Simulation summary

Within BSE on r2SCAN, Ca4P2O (I4/mmm) is found to have an O K-edge linear dichroism of 2.98 Mb and an energy of the first O K-edge peak below the conduction band minimum (BSE) of -1.0 eV.
Within BSE on r2SCAN, Sr3HoRhO6 (R-3c) is found to have an O K-edge linear dichroism of 0.68 Mb and an energy of the first O K-edge peak below the conduction band minimum (BSE) of 2.2 eV.
Within BSE on r2SCAN, thallium(I) orthoborate (Tl<sub>3</sub>BO<sub>3</sub>) (P6<sub>3</sub>/m) is found to have an O K-edge linear dichroism of 1.91 Mb and an energy of the first O K-edge peak below the conduction band minimum (BSE) of -0.5 eV.
Within BSE on r2SCAN, Rb<sub>2</sub>Al<sub>2</sub>Sb<sub>2</sub>O<sub>7</sub> (P-3m1) is found to have an O K-edge linear dichroism of 2.01 Mb and an energy of the first O K-edge peak below the conduction band minimum (BSE) of 1.9 eV.
calcium orthovanadate (Ca<sub>3</sub>V<sub>2</sub>O<sub>8</sub>) (C2/m) was studied in BSE on r2SCAN, where its O K-edge linear dichroism equals 2.77 Mb and its energy of the first O K-edge peak below the conduction band minimum (BSE) equals 2.8 eV.
strontium selenate (SrSeO<sub>4</sub>) (I4<sub>1</sub>/a) was studied in BSE on r2SCAN, where its O K-edge linear dichroism equals 0.91 Mb and its energy of the first O K-edge peak below the conduction band minimum (BSE) equals 3.2 eV.
Within BSE on r2SCAN, thortveitite-type indium disilicate is found to have an O K-edge linear dichroism of 2.598 Mb and an energy of the first O K-edge peak below the conduction band minimum (BSE) of 0.0 eV.
Within BSE on r2SCAN, Al<sub>2</sub>(C<sub>8</sub>H<sub>22</sub>N<sub>2</sub>)(PO<sub>4</sub>)<sub>2</sub>F<sub>2</sub> (P-1) is found to have an O K-edge linear dichroism of 1.67 Mb and an energy of the first O K-edge peak below the conduction band minimum (BSE) of 0.8 eV.
Ho<sub>4</sub>Zr<sub>3</sub>O<sub>12</sub> (P-1) was studied in BSE on r2SCAN, where its O K-edge linear dichroism equals 3.24 Mb and its energy of the first O K-edge peak below the conduction band minimum (BSE) equals 0.9 eV.
HoGaO3 (Pnma) was studied in BSE on r2SCAN, where its O K-edge linear dichroism equals 1.77 Mb and its energy of the first O K-edge peak below the conduction band minimum (BSE) equals -0.9 eV.
Sc<sub>2</sub>GeO<sub>5</sub> (C2/c) was studied in BSE on r2SCAN, where its O K-edge linear dichroism equals 1.58 Mb and its energy of the first O K-edge peak below the conduction band minimum (BSE) equals 1.4 eV.
Within BSE on r2SCAN, BaAl2Sb2O7 (R32) is found to have an O K-edge linear dichroism of 1.73 Mb and an energy of the first O K-edge peak below the conduction band minimum (BSE) of 1.7 eV.
Within BSE on r2SCAN, monazite-type BiPO4 (P21/c) is found to have an O K-edge linear dichroism of 2.80 Mb and an energy of the first O K-edge peak below the conduction band minimum (BSE) of 0.3 eV.
Sr<sub>3</sub>Ni<sub>2</sub>O<sub>5</sub> (Immm) was studied in BSE on r2SCAN, where its O K-edge linear dichroism equals 2.87 Mb and its energy of the first O K-edge peak below the conduction band minimum (BSE) equals 0.8 eV.
Within BSE on r2SCAN, Mg2Zr5O12 (P-1) is found to have an O K-edge linear dichroism of 2.10 Mb and an energy of the first O K-edge peak below the conduction band minimum (BSE) of 0.9 eV.
Within BSE on r2SCAN, Aurivillius-phase calcium bismuth tantalate (Cmc2<sub>1</sub>) is found to have an O K-edge linear dichroism of 0.92 Mb and an energy of the first O K-edge peak below the conduction band minimum (BSE) of 0.4 eV.
Within BSE on r2SCAN, bismuth scandate (BiScO<sub>3</sub>) (R3c) is found to have an O K-edge linear dichroism of 0.66 Mb and an energy of the first O K-edge peak below the conduction band minimum (BSE) of 0.2 eV.
BaSrMgWO<sub>6</sub> (F-43m) was studied in BSE on r2SCAN, where its O K-edge linear dichroism equals 0.00 Mb and its energy of the first O K-edge peak below the conduction band minimum (BSE) equals 2.0 eV.
monoclinic erbium oxyhydroxide was studied in BSE on r2SCAN, where its O K-edge linear dichroism equals 2.15 Mb and its energy of the first O K-edge peak below the conduction band minimum (BSE) equals 0.8 eV.
orthorhombic perovskite lanthanum indate was studied in BSE on r2SCAN, where its O K-edge linear dichroism equals 1.46 Mb and its energy of the first O K-edge peak below the conduction band minimum (BSE) equals -0.6 eV.
Ho<sub>2</sub>O<sub>2</sub>(CN<sub>2</sub>) (P-3m1) was studied in BSE on r2SCAN, where its O K-edge linear dichroism equals 1.61 Mb and its energy of the first O K-edge peak below the conduction band minimum (BSE) equals 0.9 eV.
Within BSE on r2SCAN, Ba<sub>3</sub>Bi<sub>2</sub>O<sub>6</sub> (I4/mmm) is found to have an O K-edge linear dichroism of 1.19 Mb and an energy of the first O K-edge peak below the conduction band minimum (BSE) of -0.7 eV.
Within BSE on r2SCAN, alpha-NaVO3 (C2/c) is found to have an O K-edge linear dichroism of 4.67 Mb and an energy of the first O K-edge peak below the conduction band minimum (BSE) of 3.3 eV.
Within BSE on r2SCAN, PrLuO3 (Pnma) is found to have an O K-edge linear dichroism of 1.17 Mb and an energy of the first O K-edge peak below the conduction band minimum (BSE) of 0.9 eV.
ordered Ba<sub>0.8</sub>Sr<sub>0.2</sub>O (I4/m) was studied in BSE on r2SCAN, where its O K-edge linear dichroism equals 0.55 Mb and its energy of the first O K-edge peak below the conduction band minimum (BSE) equals -0.7 eV.
Within BSE on r2SCAN, hafnon (hafnium silicate) is found to have an O K-edge linear dichroism of 0.893 Mb and an energy of the first O K-edge peak below the conduction band minimum (BSE) of 0.2 eV.
Within BSE on r2SCAN, La<sub>2</sub>MgNiO<sub>6</sub> (R-3) is found to have an O K-edge linear dichroism of 0.10 Mb and an energy of the first O K-edge peak below the conduction band minimum (BSE) of 1.5 eV.
BiMg2VO6 (Cmcm) was studied in BSE on r2SCAN, where its O K-edge linear dichroism equals 1.34 Mb and its energy of the first O K-edge peak below the conduction band minimum (BSE) equals 0.8 eV.
Within BSE on r2SCAN, BaLaAlO<sub>4</sub> (P2<sub>1</sub>2<sub>1</sub>2<sub>1</sub>) is found to have an O K-edge linear dichroism of 1.11 Mb and an energy of the first O K-edge peak below the conduction band minimum (BSE) of -1.0 eV.
Within BSE on r2SCAN, Pr<sub>3</sub>SbO<sub>3</sub> (C2/m) is found to have an O K-edge linear dichroism of 2.55 Mb and an energy of the first O K-edge peak below the conduction band minimum (BSE) of 0.5 eV.
Within BSE on r2SCAN, N-niobium pentoxide is found to have an O K-edge linear dichroism of 3.91 Mb and an energy of the first O K-edge peak below the conduction band minimum (BSE) of 0.6 eV.
Within BSE on r2SCAN, LiPbP<sub>3</sub>O<sub>9</sub> (P-1) is found to have an O K-edge linear dichroism of 3.05 Mb and an energy of the first O K-edge peak below the conduction band minimum (BSE) of 0.0 eV.